Simulation summary

| compound | space group | method | perceptual lightness L* | color coordinate a* | CIE 1976 b* coordinate | colour coordinate C* (CIELAB) |
|---|---|---|---|---|---|---|
| Mg3Rh3CuZn2 | P-62m | r2SCAN meta-GGA | 77 | 1 | 5 | 5 |
| Mg2Ag7In2 | Imm2 | r2SCAN meta-GGA | 90 | -1 | 2 | 3 |
| Pd2CuAg | R-3m | r2SCAN meta-GGA | 82 | 0.00 | 4 | 4 |
| rhombohedral ZrNiAl<sub>2</sub> | R-3m, rhombohedral | r2SCAN meta-GGA | 76 | -1 | -2 | 2 |